Simulation summary

## CaCo2Ga3 (No. 63), (100) surface, top layer a half layer of CaGa, then Ga
r2SCAN meta-GGA results
surface energy: 1.20 J/m²

## double perovskite NaLa2IrO6, (11-3) surface, top layer O, then 2 O
r2SCAN meta-GGA results
surface energy: 1.05 J/m²

## α-sodium ferrite (No. 166), (10-14) surface, top layer O, then NaFe
r2SCAN+U results
surface energy: 0.73 J/m²

## Sr3SnS4 (No. 139), (101) surface, top layer a half layer of SnS, then SrS
r2SCAN+rVV10 results
surface energy: 0.71 J/m²

## Sc7Ga3N2 (No. 65), (010) surface, top layer Sc, then Ga
r2SCAN meta-GGA results
surface energy: 0.84 J/m²

## titania-II, (110) surface, top layer O, then Ti
r2SCAN meta-GGA results
surface energy: 1.21 J/m²
observed: TiO2 (rutile, P42/mnm): mean surface energy = 2.2 J/m² (surface enthalpy)

## Ga2SbP (No. 122), (001) surface, top layer a half layer of Ga, then SbP
r2SCAN meta-GGA results
surface energy: 0.92 J/m²

## Sr6Si2O (No. 14), (10-1) surface, top layer Sr, then Sr and Sr
r2SCAN meta-GGA results
surface energy: 0.54 J/m²

## MoO3 (molybdenum(VI) oxide) (No. 7), (010) surface, top layer O, then MoO
r2SCAN meta-GGA results
surface energy: 0.62 J/m²

## ScRhSi2 (No. 62), (001) surface, top layer Sc, then Si
r2SCAN meta-GGA results
surface energy: 1.99 J/m²

## SrRh2P2 (No. 139), (101) surface, top layer P, then Rh
r2SCAN meta-GGA results
surface energy: 0.97 J/m²

## Ru5Pt (No. 189), (10-11) surface, top layer a half layer of Ru, then Ru, Ru and Pt
r2SCAN meta-GGA results
surface energy: 3.23 J/m²